Calculated properties

GGA-PBEsol predicts that ordered W0.5Mo0.5N(100) surface (space group Imm2, no. 44) (7.1-Å-thick slab) has a mean distance to the nearest neighbour of 2.108 Å, a distance between the film's outermost nuclei of 5.589 Å and a shortest distance between two atoms of 2.047 Å. GGA-PBE predicts that ordered VCoSn0.25Si0.75 (space group P-43m, no. 215) has a hole mass (harmonic mean over directions) of 1.728 m_e, a shear modulus (Hill average) of 90.79 GPa, a Young's modulus (Hill average) of 233.0 GPa, a highest zone-centre vibration of the computed cell of 370.0 cm⁻¹, an energy of mixing from VCoSi and VCoSn in the F-43m structure of 38.40 meV/atom and a Poisson's ratio (Hill average) of 0.283. SevenNet-0 (machine-learned potential) predicts that a neutral O interstitial in TiPtGe (space group R3m) (under -0.5% of biaxial strain in the (111) plane, 24-atom cell, from the pure elements) has a formation energy of -0.18 eV. PBE+D3(BJ) gives a 2D sheet of ordered Zr0.5Ti0.5Se2 (space group P2/m, no. 10) (2L) a cleavage energy of 0.53 J/m².